a C vacancy near the interface of SiO2 on 4H-SiC(11-20) (0.8 Å into the 4H-SiC from interface 2, at a site bonded to 1 O + 3 Si) was studied in HSE06 (remark: one site in one model; a metastable level; the defect moves or rebonds away from this site; this method missed its lab check), where its thermodynamic transition level ε(+2/+1) relative to the 4H-SiC valence band maximum equals 2.37 eV, its E_C − E(+2/+1) for 4H-SiC equals 0.76 eV, its Fermi level above the amorphous SiO2 VBM at which charge states +2 and +1 have equal formation energy equals 4.48 eV and its trap depth below the conduction band of amorphous SiO2, +2/+1 transition equals 2.99 eV.